normal spinel magnesium aluminium oxide, +2.4% uniaxial strain parallel to [111]; DFT (r2SCAN); lowest q = 0 optical phonon frequency ν_opt (minus sign if imaginary): 256.0 1/cm; ε_∞ (isotropic average): 2.915; directionally averaged long-wavelength refractive index: 1.707; linear birefringence (e-ray index minus o-ray index): 0.013; vs expt.: unstrained MgAl2O4 (Fd-3m): electronic permittivity = 3 (from n squared); unstrained MgAl2O4 (spinel, Fd-3m): refractive index = 1.727 (single crystal, at 589 nm)
Li2BaGeSe2S2 in Fmm2, on the lattice of Li2PbGeSe2S2; PET-OMAD-S (machine-learned potential); lowest q = 0 optical phonon frequency ν_opt (minus sign if imaginary): 63.43 1/cm
Ca2AuBi in Fm-3m, -2.25% biaxial strain in the (001) plane; SOGGA; lowest q = 0 optical phonon frequency ν_opt (minus sign if imaginary): 36.79 1/cm
SeTe2 in P1, +1% (001) biaxial strain, out-of-plane dimension fixed; DFT (LDA); lowest q = 0 optical phonon frequency ν_opt (minus sign if imaginary): 52.01 1/cm
K2HfH6 in P-62m, +0.5% biaxial strain in the (0001) plane; DFT (r2SCAN); lowest q = 0 optical phonon frequency ν_opt (minus sign if imaginary): 84.98 1/cm; ε_∞ (isotropic average): 3.516; directionally averaged long-wavelength refractive index: 1.875; linear birefringence (e-ray index minus o-ray index): 0.179
Rb2SnTe4Zn in I-42m, cell parameters taken from Rb2ZnGeTe4; DFT (PBEsol); lowest q = 0 optical phonon frequency ν_opt (minus sign if imaginary): 41.19 1/cm
SmIrPt in Imma; SevenNet-l3i5 (machine-learned potential); lowest q = 0 optical phonon frequency ν_opt (minus sign if imaginary): 42.54 1/cm
ZrIrCu in Cmcm, at 10 GPa; hybrid DFT (HSE06); lowest q = 0 optical phonon frequency ν_opt (minus sign if imaginary): 91.83 1/cm
GeSi2 in C2/m; DFT (PBEsol); lowest q = 0 optical phonon frequency ν_opt (minus sign if imaginary): 99.16 1/cm; Tr(κ_L)/3 at 300 K: 46.02 W/mK; average lattice thermal conductivity of the isotopically pure crystal at 300 K: 51.23 W/mK
NbTe2Ti2 in I4/mmm; r²SCAN+D3(BJ); lowest q = 0 optical phonon frequency ν_opt (minus sign if imaginary): 62.62 1/cm
HfS5SeSn2 in Cm; r²SCAN+D3(BJ); lowest q = 0 optical phonon frequency ν_opt (minus sign if imaginary): 36.69 1/cm
gallium monosulfide in R-3m, +1.5% shear deformation between [11-20] and [0001]; r²SCAN+D3(BJ); lowest q = 0 optical phonon frequency ν_opt (minus sign if imaginary): 75.57 1/cm